Calculated properties

Task: estimate the r2SCAN result for Be₂CaBa₃N₄ in No. 38 (remark: doubtful: the cell and its end members may not have kept one structure).
Answer: energy of mixing from Ba2BeN2 and Ca2BeN2 in the I4/mmm structure 68.98 meV/atom